aminated (001) facet of monoclinic HfO₂ with bridge sites occupied by NH₂ at 3.8 groups/nm² and OH at 3.8 groups/nm², bis(ethylcyclopentadienyl)ruthenium adsorbed, 1.06 nm² cell by ωB97M-V//r2SCAN+rVV10 (remark: not checked against measurements; crowded by its periodic images; the slab has a lower form) => molecular E_ads, negative for exothermic adsorption -1.11 eV